DFT results

| Crystal | Space group | Case | Theory | Result |
|---|---|---|---|---|
| GaN | - | interstitial Ni atom (Niᵢ) | the study of a defect (r²SCAN, against HSE06's band edges) | defect formation energy at mid-gap under the most favorable growth conditions 4.96 eV; formation energy of the interstitial with the Fermi level at midgap, referenced to the pure element 4.31 eV |
| Fe₃Al₂Si₃ | P1̄ | interstitial Ag atom (Agᵢ) | the study of a defect (r²SCAN, against HSE06's band edges) | defect formation energy at mid-gap under the most favorable growth conditions 4.05 eV; formation energy of the interstitial with the Fermi level at midgap, referenced to the pure element 4.05 eV |
| stannite Cu₂HgSnTe₄ | - | interstitial C atom (Cᵢ) | the study of a defect (r²SCAN, against HSE06's band edges) | defect formation energy at mid-gap under the most favorable growth conditions 4.54 eV; formation energy of the interstitial with the Fermi level at midgap, referenced to the pure element 4.54 eV |
| Ba₆Ge₂O | P2₁/c | interstitial Ag atom (Agᵢ) | the study of a defect (r²SCAN, against HSE06's band edges) | defect formation energy at mid-gap under the most favorable growth conditions 1.04 eV; formation energy of the interstitial with the Fermi level at midgap, referenced to the pure element 0.51 eV |
| Sr₂Zr₇O₁₆ | R3̄ | interstitial S atom (Sᵢ) | the study of a defect (r²SCAN, against HSE06's band edges) | defect formation energy at mid-gap under the most favorable growth conditions 4.41 eV; formation energy of the interstitial with the Fermi level at midgap, referenced to the pure element 3.88 eV |
| Y₃Si₆N₁₁ | P4bm | interstitial O atom (Oᵢ) | the study of a defect (r²SCAN, against HSE06's band edges) | defect formation energy at mid-gap under the most favorable growth conditions 3.67 eV; formation energy of the interstitial with the Fermi level at midgap, referenced to the pure element -1.10 eV |
| Ag₆GeO₄(SO₄) | I4₁/amd | Sc substituting for Ge (Sc_Ge) | the study of a defect (r²SCAN, against HSE06's band edges) | defect formation energy at mid-gap under the most favorable growth conditions 2.18 eV; defect formation energy E_f (most stable site, E_F at mid-gap, growth conditions favoring the defect) 2.18 eV |
| B1 AlN | - | Mg substituting for Al (Mg_Al) | the study of a defect (r²SCAN, against HSE06's band edges) | defect formation energy at mid-gap under the most favorable growth conditions -1.10 eV |
| Ra₄GeSiS₈ | Pmc2₁ | Rb substituting for Ra (Rb_Ra) | the study of a defect (r²SCAN+rVV10, against HSE06's band edges, with one trapped carrier's self-interaction removed) | defect formation energy at mid-gap under the most favorable growth conditions -0.44 eV |
| Zn₂SiO₄-IV | - | Cu substituting for Si (Cu_Si) | the study of a defect (r²SCAN, against HSE06's band edges) | defect formation energy at mid-gap under the most favorable growth conditions 3.22 eV |
| BeGeAsP | Cc | B substituting for As (B_As) | the study of a defect (r²SCAN, against HSE06's band edges) | defect formation energy at mid-gap under the most favorable growth conditions 2.50 eV |
| Zn2Si2SbAs3 | C2 | In on Si's site | the study of a defect (r²SCAN, against HSE06's band edges) | defect formation energy at mid-gap under the most favorable growth conditions 0.25 eV; defect formation energy E_f (most stable site, E_F at mid-gap, growth conditions favoring the defect) 0.25 eV |
| ordered Mg₀.₂₅Cd₀.₇₅Te | P4̄3m | interstitial Na atom (Naᵢ) | the study of a defect (r²SCAN+rVV10, against HSE06's band edges) | defect formation energy at mid-gap under the most favorable growth conditions 0.29 eV; formation energy of the interstitial with the Fermi level at midgap, referenced to the pure element -0.90 eV |
| Ag2MgGeO4 | I-4 | interstitial Co | the study of a defect (r²SCAN, against HSE06's band edges) | defect formation energy at mid-gap under the most favorable growth conditions 3.77 eV; formation energy of the interstitial with the Fermi level at midgap, referenced to the pure element 0.52 eV |
| epsilon-Bi2O3 | Pccn | interstitial P | the study of a defect (r²SCAN, against HSE06's band edges) | defect formation energy at mid-gap under the most favorable growth conditions 1.36 eV; formation energy of the interstitial with the Fermi level at midgap, referenced to the pure element -3.56 eV |
| Ge4SeS3 | P-1 | As on S's site | the study of a defect (r²SCAN+rVV10, against HSE06's band edges) | defect formation energy at mid-gap under the most favorable growth conditions 0.52 eV |
| Ba₃Lu₂O₆ | I4/mmm | interstitial Al atom (Alᵢ) | the study of a defect (r²SCAN, against HSE06's band edges) | defect formation energy at mid-gap under the most favorable growth conditions -1.44 eV; formation energy of the interstitial with the Fermi level at midgap, referenced to the pure element -2.64 eV |
| Ti2Sn3O10 | Cmm2 | Bi on Sn's site | the study of a defect (r²SCAN, against HSE06's band edges) | defect formation energy at mid-gap under the most favorable growth conditions 1.35 eV |
| ZnSiO₃ | Ibam | interstitial F atom (Fᵢ) | the study of a defect (r²SCAN, against HSE06's band edges) | defect formation energy at mid-gap under the most favorable growth conditions 1.38 eV; interstitial incorporation energy of fluorine from its elemental phase, with the Fermi level at the centre of the band gap -1.36 eV |
| chalcopyrite ZnGeSb₂ | I4̄2d | interstitial Mn atom (Mnᵢ) | the study of a defect (r²SCAN, against HSE06's band edges) | defect formation energy at mid-gap under the most favorable growth conditions 1.62 eV; formation energy of the interstitial with the Fermi level at midgap, referenced to the pure element 1.28 eV |
| MgMo₂O₇ | P2₁/c | Mo on the Mg site (Mo_Mg) | the study of a defect (r²SCAN, against HSE06's band edges) | defect formation energy at mid-gap under the most favorable growth conditions 1.49 eV |
| 6H-SiC | P6₃mc | Fe substituting for Si (Fe_Si) | the study of a defect (r²SCAN, against HSE06's band edges) | defect formation energy at mid-gap under the most favorable growth conditions 3.28 eV; defect formation energy E_f (most stable site, E_F at mid-gap, growth conditions favoring the defect) 3.27 eV |
| tetragonal BaO₂ | I4/mmm | Rb substituting for Ba (Rb_Ba) | the study of a defect (r²SCAN, against HSE06's band edges, with one trapped carrier's self-interaction removed) | defect formation energy at mid-gap under the most favorable growth conditions -0.32 eV |
| Bi₃InO₆ | R3̄ | interstitial Cu atom (Cuᵢ) | the study of a defect (r²SCAN, against HSE06's band edges) | defect formation energy at mid-gap under the most favorable growth conditions 1.52 eV; formation energy of the interstitial with the Fermi level at midgap, referenced to the pure element 1.52 eV |